Calculated properties

Formula  Symmetry  Case  Theory  Remark  Result  lab value
short-circuited Rh(111)/Hf0.5Zr0.5O2(111)/Rh(111) capacitor with the film in the ferroelectric Pca2_1 phase  -  6 cation planes thick, ordered alloy, fcc Rh strained to fit the film, abrupt single-domain model, polarization counted from cubic fluorite, polarized from bottom to top, with one O vacancy just above cation plane 1 from the bottom (by its place in the cubic fluorite), on a site that is fourfold in the bulk, one per 45 Å², neutral cell  LDA on r2SCAN+rVV10 geometries  not checked against measurements  vacancy formation energy E_f (O2 reference at 0 K, no correction) 4.24 eV  -
the reaction Ta(Cp)* → Ta* + (Cp)* on Si-terminated TaSi2(10-12)  -  -  harmonic transition-state theory on rev-vdW-DF2  this method missed its lab check on barriers; the saddle has no imaginary mode on a rigid slab; DFT didn't follow the whole path  log₁₀ of the forward rate constant kf (s⁻¹) at 200 °C -13.6; log₁₀ of the forward rate constant kf (s⁻¹) at 300 °C -8.9; log₁₀ of the forward rate constant kf (s⁻¹) at 400 °C -5.6  -
regular Al–O bond near the interface between amorphous Al2O3 and amorphous HfO2 on top of it  -  0.3 Å into the amorphous Al2O3 from interface 2, total charge 0, reaction: among the atoms of Al-O + H2, a step that breaks H-H and forms Hf-H, Hf-H and O-H  HSE06  one path at one site in one model; not checked against measurements  reaction energy ΔEr (EFS − EIS) 0.84 eV  -
non-crystalline Al2O3 with 7.2 F atoms per square nanometre  -  reaction Al* + F* + HBr(g) → AlBr* + HF(g) at a top Al atom (originally bonded to 2 O and 2 F), 1.11 nm² cell  HSE06-D3(BJ)//r2SCAN+rVV10  not checked against measurements; one patch of a glass that a learned potential made; the surface is metastable, as it has a lower form  ΔE_uptake of the ligand 0.09 eV  -
wurtzite AlN with Ca on 4.17% of the cation sites and Ta on 2.08% of the cation sites  -  stress-free, one quasi-random Al45Ca2TaN48 cell  HSE06 on r2SCAN+rVV10 geometries  this method missed its lab check  computed bandgap energy (counting any defect levels) 4.03 eV  -
adsorbed Zn atom on Mo(110)  -  -  detailed balance with unit sticking on optB88-vdW//rev-vdW-DF2  the same calculation in rev-vdW-DF2 missed its lab check on binding energies  common logarithm of the desorption rate coefficient k_des in s⁻¹ at 200 °C -1.3; common logarithm of the desorption rate coefficient k_des in s⁻¹ at 300 °C 1.3; common logarithm of the desorption rate coefficient k_des in s⁻¹ at 400 °C 3.1  -
IGZO  P2/m, No. 10  V_O-V_Zn complex, with its cations ordered, on the O site with 2 Ga + 2 Zn neighbours at a mean 1.99 Å, net spin 0 μB at charge +2 and 1 μB at charge +1, in a metastable form at charge +2  HISS  may be a broken-symmetry spin state; one charge is never the lowest (negative U)  offset ΔQ of the potential energy curve minima for charge states +2 and +1 5.82 amu^½ Å; largest single-atom relaxation between charge states +2 and +1 0.30 angstrom  -
amorphous indium zinc oxide with an atomic In:Zn ratio of 1:3  -  Zn atom (bonded to 5 O; 3.76 Å from the defect) at an O vacancy (charge +2; the missing O was bonded to 1 In and 3 Zn; nearest metals Zn at 1.9 Å, In at 2.6 Å, Zn at 2.7 Å, Zn at 2.7 Å and Zn at 3.1 Å)  r2SCAN  not checked against measurements; a learned potential made the glass; without the cell's charged background, about 0.2 eV higher per unit of positive charge; with the core hole its sign may differ  initial-state contribution to the Zn 1s binding energy shift from the average over Zn atoms in the defect-free film -0.59 eV; ΔEB(Zn 1s, initial state) with respect to the same site in the defect-free cell 0.08 eV  -
substrate-free HfO2 film with a thickness of 8 cation layers, cut parallel to the (001) plane of the polar Pca21 crystal  -  polar axis c, with 2 H2O taken up on each face and 1 × (H⁺ taken off on the positive face and H⁺ added on the negative face) per 26 Å² cell  r2SCAN+rVV10  not checked against measurements  vertical distance from cation layer 1 to cation layer 2, counted from the surface with positive bound charge 2.514 angstrom; vertical distance from cation layer 2 to cation layer 3, counted from the surface with positive bound charge 2.504 angstrom; vertical distance from cation layer 3 to cation layer 4, counted from the surface with positive bound charge 2.512 angstrom; vertical distance from cation layer 4 to cation layer 5, counted from the surface with positive bound charge 2.513 angstrom; vertical distance from cation layer 5 to cation layer 6, counted from the surface with positive bound charge 2.513 angstrom; vertical distance from cation layer 6 to cation layer 7, counted from the surface with positive bound charge 2.521 angstrom  -
ZnEt2 adsorbed on fluorinated bixbyite In2O3(111), with 3.4 bridging F per nm²  -  coverage 0.56 per nm², intact  ωB97M-V//r2SCAN+rVV10  not checked against measurements; at best metastable, as a reacted form is lower in r2SCAN+rVV10; a bond of the surface opens  adsorption energy (negative if bound) -1.22 eV  -
Σ15 (5-12)[11-2] symmetric tilt grain boundary in L12 Al3Sc  -  -  r2SCAN + Landauer transport  this method missed its lab check on pure metals' clean boundaries  RA 1.49 fΩ m²; mean reflection coefficient for electrons 46.2 %; ballistic Landauer conductance per unit area 0.3098 ×10¹⁵ S/m²  -
Sn(NH2)2⁺ formation via neutral loss of NH2 from Sn(NH2)3⁺ in the gas phase  -  -  ωB97M-V//ωB97X-D3(BJ)  not checked against measurements; a structure keeps a stray imaginary mode  dissociation energy D_0 3.16 eV  -
interstitial O in amorphous In-Zn oxide (In:Zn = 2:1)  -  at a site where it rests at charge 0 as a peroxide ion, with O bonded to Zn at 1.96 Å, In at 2.20 Å, In at 2.56 Å, and O bonded to Zn at 2.03 Å, In at 2.23 Å  r2SCAN  a learned potential made the glass; not checked against measurements, and a related check on crystals missed; one site in one model  E(0/-2) - E_VBM 0.44 eV  -
tantalum trialuminide  I4/mmm, No. 139  (103) surface plane, outer planes as cut: Al/Al/Al/Ta at depths of 0.0/0.6/1.1/1.7 Å, axes: 3.8 × 3.8 × 8.6 Å  rev-vdW-DF2  not checked against measurements  work function Φ 4.01 eV  Al3Ta (phase not stated): work function 3 eV (1500 K, approximate)
decomposition of adsorbed CHCCC to adsorbed CCC and adsorbed CH on Al-terminated θ-CuAl2(001)  -  -  RPBE//rev-vdW-DF2  not checked against measurements; the surface itself rearranges  ΔE_rxn (species adsorbed separately) 0.06 eV  -
zinc-blende GaAs  F-43m  Si on As's site next to a vacancy of As, charge 0, atom: Ga with 1 Si at 2.34 Å and 2 As at 2.42 Å, 2.3 Å from the defect  HSE06 ΔSCF on r2SCAN geometries  such values missed their lab check, which had only other elements; one k-point can split like atoms by about 0.3 eV  Ga 2p core-electron binding energy shift (ΔCEBE) relative to the pristine lattice 0.06 eV  -